First-principles data

With r2SCAN, we obtain for Hf₂Sn (P6₃/mmc, hexagonal) a transport spin polarization (negative if minority spins dominate) of 0.00 %, a smallest unscreened plasma frequency for any polarisation direction of 2.05 eV, a maximum plasma frequency over all directions of 3.32 eV, a resistivity scaling figure of merit ρ0 × λ of 37.1 10⁻¹⁶ Ω m², a best-axis ρλ product of 23.4 10⁻¹⁶ Ω m² and a ρ0λ along the worst transport axis of 52.4 10⁻¹⁶ Ω m². With r2SCAN, we obtain for Ca₂Pd₃Al (R3̄m, rhombohedral) a transport spin polarization (negative if minority spins dominate) of 0.00 %, a smallest unscreened plasma frequency for any polarisation direction of 3.85 eV, a maximum plasma frequency over all directions of 5.42 eV, a resistivity scaling figure of merit ρ0 × λ of 15.8 10⁻¹⁶ Ω m², a best-axis ρλ product of 11.3 10⁻¹⁶ Ω m² and a ρ0λ along the worst transport axis of 19.7 10⁻¹⁶ Ω m². Calculations on Pd3Ag (Cmmm) with r2SCAN yield a transport spin polarization (negative if minority spins dominate) of -4 %, a smallest unscreened plasma frequency for any polarisation direction of 5.83 eV, a maximum plasma frequency over all directions of 6.61 eV, a resistivity scaling figure of merit ρ0 × λ of 7.5 10⁻¹⁶ Ω m², a best-axis ρλ product of 6.4 10⁻¹⁶ Ω m² and a ρ0λ along the worst transport axis of 9.0 10⁻¹⁶ Ω m². Calculations on Ca₂PdCu (P2₁/m, monoclinic) with r2SCAN yield a transport spin polarization (negative if minority spins dominate) of 0.00 %, a smallest unscreened plasma frequency for any polarisation direction of 3.31 eV, a maximum plasma frequency over all directions of 5.04 eV, a resistivity scaling figure of merit ρ0 × λ of 19.4 10⁻¹⁶ Ω m², a best-axis ρλ product of 14.1 10⁻¹⁶ Ω m² and a ρ0λ along the worst transport axis of 29.3 10⁻¹⁶ Ω m². With r2SCAN, we obtain for filled skutterudite CaOs₄Sb₁₂ a transport spin polarization (negative if minority spins dominate) of 0.00 %, a smallest unscreened plasma frequency for any polarisation direction of 2.08 eV, a maximum plasma frequency over all directions of 2.08 eV, a resistivity scaling figure of merit ρ0 × λ of 26.6 10⁻¹⁶ Ω m², a best-axis ρλ product of 26.6 10⁻¹⁶ Ω m² and a ρ0λ along the worst transport axis of 26.6 10⁻¹⁶ Ω m². With r2SCAN, we obtain for Cu₃Sn (Cmcm, orthorhombic) a transport spin polarization (negative if minority spins dominate) of 0.00 %, a smallest unscreened plasma frequency for any polarisation direction of 5.76 eV, a maximum plasma frequency over all directions of 7.06 eV, a resistivity scaling figure of merit ρ0 × λ of 11.8 10⁻¹⁶ Ω m², a best-axis ρλ product of 10.0 10⁻¹⁶ Ω m² and a ρ0λ along the worst transport axis of 14.4 10⁻¹⁶ Ω m². With r2SCAN, we obtain for LiNi₂Si (Fm3̄m, cubic) a transport spin polarization (negative if minority spins dominate) of 0.00 %, a smallest unscreened plasma frequency for any polarisation direction of 6.96 eV, a maximum plasma frequency over all directions of 6.96 eV, a resistivity scaling figure of merit ρ0 × λ of 6.3 10⁻¹⁶ Ω m², a best-axis ρλ product of 6.3 10⁻¹⁶ Ω m² and a ρ0λ along the worst transport axis of 6.3 10⁻¹⁶ Ω m². Calculations on Hf₂PtN (Cmcm, orthorhombic) with r2SCAN yield a transport spin polarization (negative if minority spins dominate) of 0.00 %, a smallest unscreened plasma frequency for any polarisation direction of 3.00 eV, a maximum plasma frequency over all directions of 5.04 eV, a resistivity scaling figure of merit ρ0 × λ of 12.5 10⁻¹⁶ Ω m², a best-axis ρλ product of 9.7 10⁻¹⁶ Ω m² and a ρ0λ along the worst transport axis of 20.9 10⁻¹⁶ Ω m². With r2SCAN, we obtain for Ir2AuBe3 (P4/mmm) a transport spin polarization (negative if minority spins dominate) of 0.00 %, a smallest unscreened plasma frequency for any polarisation direction of 5.39 eV, a maximum plasma frequency over all directions of 7.24 eV, a resistivity scaling figure of merit ρ0 × λ of 12.2 10⁻¹⁶ Ω m², a best-axis ρλ product of 10.1 10⁻¹⁶ Ω m² and a ρ0λ along the worst transport axis of 20.6 10⁻¹⁶ Ω m². With r2SCAN, we obtain for Ti₃GeC₂ (P6₃/mmc, hexagonal) a transport spin polarization (negative if minority spins dominate) of 0.00 %, a smallest unscreened plasma frequency for any polarisation direction of 4.03 eV, a maximum plasma frequency over all directions of 4.37 eV, a resistivity scaling figure of merit ρ0 × λ of 15.6 10⁻¹⁶ Ω m², a best-axis ρλ product of 14.9 10⁻¹⁶ Ω m² and a ρ0λ along the worst transport axis of 17.0 10⁻¹⁶ Ω m². With r2SCAN, we obtain for CuTlAs (P4/nmm, tetragonal) a transport spin polarization (negative if minority spins dominate) of 0.00 %, a smallest unscreened plasma frequency for any polarisation direction of 2.66 eV, a maximum plasma frequency over all directions of 5.52 eV, a resistivity scaling figure of merit ρ0 × λ of 15.6 10⁻¹⁶ Ω m², a best-axis ρλ product of 11.9 10⁻¹⁶ Ω m² and a ρ0λ along the worst transport axis of 40.9 10⁻¹⁶ Ω m². With r2SCAN, we obtain for AgIn₃ (R3̄m, rhombohedral) a transport spin polarization (negative if minority spins dominate) of 0.00 %, a smallest unscreened plasma frequency for any polarisation direction of 6.13 eV, a maximum plasma frequency over all directions of 8.58 eV, a resistivity scaling figure of merit ρ0 × λ of 10.3 10⁻¹⁶ Ω m², a best-axis ρλ product of 8.8 10⁻¹⁶ Ω m² and a ρ0λ along the worst transport axis of 15.8 10⁻¹⁶ Ω m².